[r²SCAN+rVV10] K2NpGeTe4 (P2/m, monoclinic): electron effective mass along b = 4.1 m0, electron m* at 12° relative to the a axis = 21 m0
[r²SCAN] Zr2PbC (P6_3/mmc, hexagonal): number of electrons in occupied 2p states per C atom = 3.3, occupied C 2p band center relative to the Fermi level = -3.61 eV
[r²SCAN] double perovskite Ba2DyOsO6: electron band mass = 0.76 m0
[r²SCAN] ScNiSn2 (Cmcm, orthorhombic): interband ε_2 at 0.5 eV = 22, interband ε_2 at 0.75 eV = 24, interband ε_2 at 1 eV = 28, interband ε_2 at 1.25 eV = 29, interband ε_2 at 1.5 eV = 25, interband ε_2 at 2 eV = 21
[r²SCAN+rVV10] C8H6F3IO6S (P-1, triclinic): EFG tensor eigenvalue V_zz for S = -1.35 ×10²¹ V/m², sulfur electric field gradient (EFG) asymmetry parameter = 0.99, magnitude of the S quadrupole coupling constant = 2.26 MHz, position of the highest-frequency peak in the sulfur NQR spectrum = 1.30 MHz, EFG tensor eigenvalue V_zz for I = -139 ×10²¹ V/m², iodine electric field gradient (EFG) asymmetry parameter = 0.70
[r²SCAN] sodium fluoroberyllate (P2_1/c, monoclinic): average atomic basin volume of sodium from Bader analysis = 8.3 Å^3, average atomic basin volume of beryllium from Bader analysis = 1.3 Å^3, average atomic basin volume of fluorine from Bader analysis = 16.6 Å^3
[r²SCAN] ScMnSn (P-62m), 119Sn Mössbauer spectrum: average Mössbauer isomer shift (IS) referenced to CaSnO3 or SnO2 = 1.66 mm/s
[r²SCAN] SrRu2O6 (P6_3/mcm, hexagonal), 99Ru nuclear gamma resonance (NGR) spectrum: Ru isomer shift relative to Ru metal = 0.05 mm/s, eQV_zz(Ru) = 0.37 mm/s, EFG tensor eigenvalue V_zz for Ru = 4.84 ×10²¹ V/m², ruthenium electric field gradient (EFG) asymmetry parameter = 0.00
[r²SCAN] AuZn8 (I4/mmm, tetragonal): CIE L* = 95, CIELAB a* = -2, color parameter b* = 6, C*_ab = 6
[r²SCAN] La2HfCo (Pnma): average atomic basin volume of lanthanum from Bader analysis = 26.3 Å^3, average atomic basin volume of hafnium from Bader analysis = 28.1 Å^3, average atomic basin volume of cobalt from Bader analysis = 23.4 Å^3
[r²SCAN+rVV10] C20H24Mo2N2O8 (P-1, triclinic): distance to the convex hull = 174 meV per atom, cohesive energy = 4.95 eV/atom, ρ_calc = 1.90 g/cm3
[r²SCAN+U] Ti2Si2O7 (C2/m, monoclinic): maximum spin moment within an atomic sphere = 0.73 Bohr magnetons
[r²SCAN] TiPd6Bi (P4/mmm, tetragonal): volume per atom = 16 Å^3/atom
[r²SCAN+U] green phase BaDy2CuO5: ΔE_f = -3.1 eV/atom
[r²SCAN] Mo2Ni3P (P6_3/mmc, hexagonal): fractional change in magnetic moment per fractional change in volume = 1.21, bulk modulus B = 271 GPa
[r²SCAN] Mg2ZnAsN (P4/mmm): volume per atom = 14 Å^3/atom